Computed values

[hybrid DFT (HSE06)] LiV4S8 in C2/m: calculated energy band gap = 0.38 eV